formula, space group, functional, remark, formation energy referenced to the C2/m phases of K2PdZn2Cl8 and K2PdCd2Cl8 [meV/atom]
monoclinic CdCl8K2PdZn, "Cm, No. 8", rev-vdW-DF2, doubtful: it includes the strain energy of another functional's geometry, 0.590